Calculations on Fe$_3$S$_4$ in C2/m with PET-OMat-S (machine-learned potential) yield an E$_f$ of -0.4 eV atom⁻¹.

With DFT-PBEsol, we obtain for W$_2$Ta$_2$O$_{11}$ in R$\bar{3}$m (remark: doubtful: it includes the strain energy of another functional's geometry) an E$_f$ of -2.5 eV atom⁻¹.

Calculations on La$_3$SeO$_3$ in R$\bar{3}$ with DFT-r2SCAN yield an E$_f$ of -3.3 eV atom⁻¹.

With MACE-MPA-0 (machine-learned potential), we obtain for CoRuSc$_6$ in I4/mmm an E$_f$ of -0.2 eV atom⁻¹.

With r²SCAN+SOC, we obtain for Zn$_3$Mg$_2$SSe$_4$ in R3m (remark: doubtful: it includes the strain energy of another functional's geometry) an E$_f$ of -1.1 eV atom⁻¹.

With MACE-MPA-0 (machine-learned potential), we obtain for BiCdSr$_2$Sb in Cmc2$_1$ an E$_f$ of -0.8 eV atom⁻¹.

With DFT (LDA), we obtain for ordered Mg$_{2.5}$Zn$_{0.5}$Ga$_2$ in P4/mmm (remark: doubtful: it includes the strain energy of another functional's geometry) an E$_f$ of -0.1 eV atom⁻¹.

With DFT-r2SCAN, we obtain for RuPt3 in P4/mmm an E$_f$ of 0.0 eV atom⁻¹.